DFT results

Compound	Case	Theory	Remark	¹¹⁵In hyperfine tensor average (Axx + Ayy + Azz)/3 [MHz]	Principal hyperfine parameter Aii of ¹¹⁵In (smallest in magnitude) [MHz]	¹¹⁵In hyperfine interaction along the principal axis of second-strongest coupling [MHz]	Largest-magnitude principal value of the ¹¹⁵In hyperfine tensor [MHz]
amorphous InGaZnO4 of low density (5.24 g/cm³)	In atom (neighbours O at 2.02, 2.11, 2.13, 2.15 and 2.18 Å; nearest metal In at 3.10 Å; 4.56 Å from the defect) at interstitial H (charge 0; as H on metal; nearest metals Zn at 1.7 Å, Zn at 2.3 Å, Zn at 2.9 Å, Ga at 3.1 Å and In at 3.4 Å)	HSE06 on r²SCAN geometries	a learned potential made the glass; this method's Ga and In couplings were 30 to 70% too small in two measured radicals; the isotropic part lacks core polarization; this form is never the stable one in HSE06	12.8	7.8	8.5	22.0